First-principles data

Cu(CO)2 + CO dissociation channel of the isolated Cu(CO)3 molecule; CCSD(T)//ωB97X-D3(BJ) (remark: not checked against measurements); D_0 0.88 eV
zinc blende GaAs, arsenic vacancy, charge 0, spin 1/2, about Cs symmetry, nucleus: As with 4 Ga at 2.45 to 2.46 Å, 6.28 Å from the atom with the most spin, mean of 2 alike; PBEsol on HSE06 geometries (remark: this charge is never the stable one; rough, as it's sensitive to the k-mesh); CQ(⁷⁵As) 9.09 MHz
interstitial O2 molecule in amorphous In-Ga-Zn oxide (In:Ga:Zn = 1:1:2), at a site beside a void where it rests at charge 0 as a triplet O2 molecule, with O bonded to no metal, and O bonded to no metal, Fermi level at the conduction band minimum, against O2 gas; HSE06 (remark: a learned potential made the glass; not checked against measurements, and a related check on crystals missed; without dispersion; one site in one model); formation energy of the defect in the 0 charge state 0.52 eV; formation energy of the defect in the -1 charge state -0.46 eV; formation energy of the defect in the -2 charge state -0.64 eV
cyclo[C(CF3)CHC(CF3)OSiHO] adsorbed on Cu(111); rev-vdW-DF2 (remark: this method missed its lab check); formation energy, gas references HF, CH4, H2O, SiH4 and H2 7.90 eV
HfZrO4 (space group Pc), nitrogen interstitial, an ordered alloy, in its lowest form at each charge; DD-r2SCAN (remark: not checked against measurements); relaxation volume of the defect with charge -1, electron chemical potential at the VBM 5.0 Å³; relaxation volume in charge state -1 with the Fermi level at the conduction band minimum 2.9 Å³; biaxial strain coefficient of the formation energy ((001) plane, tensile strain positive) in charge state -1, Fermi energy at the valence-band maximum -46 meV/%; strain derivative of the defect formation energy under uniaxial tension along [100], charge state -1, Fermi level at the VBM -2 meV/%
Q³ α-cristobalite SiO2(101) surface (4.9 SiOH nm⁻²), band of the Si-O stretch of OH bonded to Hf and Si (mixed with the motion of the slab's own bonds; one mode per cell) at the reacting site after the step O-H* + HfCl4 → O-HfCl3* + HCl, 1.6 nm² cell; rev-vdW-DF2 (remark: the product may have lower forms); mean bond length ⟨r⟩ of the stretching bonds 1.688 Å
zinc blende GaP, tantalum dopant on a gallium site; DD-RSH-CAM; no-phonon line energy for electron trapping by the defect in charge state +1 1.45 eV; structural relaxation energy after a defect of charge +1 captures an electron 0.14 eV; mean energy of the phonons coupled to electron capture by a center of charge +1 32 meV; Huang–Rhys factor (lower bound) for electron capture in the +1 charge state 4.3; classical barrier for electron capture by multiphonon emission at a center of charge +1 3.10 eV; luminescence band maximum for radiative capture of an electron by the defect with charge +1 1.31 eV
Rb–Mo pair (neutral atoms, isolated), lowest electronic state found, head-on collision, by centre-of-mass energy; scalar-relativistic CCSD(T) (remark: not checked against measurements); minimum internuclear distance at a collision energy of 10 eV 1.756 Å; minimum internuclear distance at a collision energy of 30 eV 1.469 Å; minimum internuclear distance at a collision energy of 100 eV 1.166 Å; minimum internuclear distance at a collision energy of 300 eV 0.908 Å; minimum internuclear distance at a collision energy of 1000 eV 0.646 Å; minimum internuclear distance at a collision energy of 3000 eV 0.463 Å
PtCl2 + O⁺ + 2e⁻ channel in the electron ionization of gas-phase PtOCl2; B2GP-PLYP-D3(BJ)//ωB97X-D3(BJ) (remark: not checked against measurements; a ground state's spin is unsure); thermochemical threshold at 0 K 16.23 eV
e + Hf(O)H → H + HfO+ + 2e (dissociative ionization, gas phase); r2SCAN-D4//ωB97X-D3(BJ) (remark: not checked against measurements); thermochemical threshold at 0 K 10.26 eV
the reaction AlH(CH3)2* → Al(CH3)2* + H* on Al/Rh-terminated RhAl(110); RPBE//rev-vdW-DF2 (remark: the top lies below the separated reactants or products); saddle-point energy with respect to the gaseous reactant -1.65 eV
gas-phase dissociation MoCpMe2 → MoCpMe + CH3; r2SCAN-D4//ωB97X-D3(BJ) (remark: not checked against measurements; a ground state's spin is unsure); D_0 2.24 eV
Si-Sn bond breaking by HF(aq) in SiGeSn modeled as a SiH2(OH)-SnH3 cluster, 3 further explicit waters, etchant at 1 mol/L, associative path; ωB97M-V/C-PCM//B3LYP-D4 (remark: this method missed its lab check); relative free energy of the product complex (PC) at 25 °C, with the sum of the isolated reactants set to zero -76.3 kJ/mol
the aqueous equilibrium [WO4]²⁻ + H3PO4 + H2O ⇌ [WO2(HPO4)(OH)2(H2O)]²⁻, ligand, in any protonation state: phosphate; ωB97M-V/C-PCM//B3LYP-D4 with no outer waters (remark: not checked against measurements, and ωB97M-V/SMD's mean absolute error on binding constants is 8.1 log units); decadic logarithm of Keq at 25 °C 13.8
diamond cubic Si (space group Fd-3m), Au on Si's site next to N on Si's site, charge -1, spin 1/2, about Cs symmetry, nucleus: Si with 4 Si at 2.36 Å, 5.87 Å from the atom with the most spin, mean of 2 alike; PBEsol on HSE06 geometries (remark: the isotropic part lacks core polarization); isotropic hyperfine constant a(²⁹Si) -8.34 MHz; ²⁹Si dipolar hyperfine coupling T (A∥ = a_iso + 2T) -1.99 MHz
InSb (space group F-43m), in tension along [110], other stresses relaxed; RPBE; true stress at 1% elongation 0.50 GPa; true stress at 2.5% elongation 1.18 GPa; true stress at 5% elongation 2.21 GPa; true stress at 7.5% elongation 3.10 GPa; true stress at 10% elongation 3.85 GPa; true stress at 12.5% elongation 4.48 GPa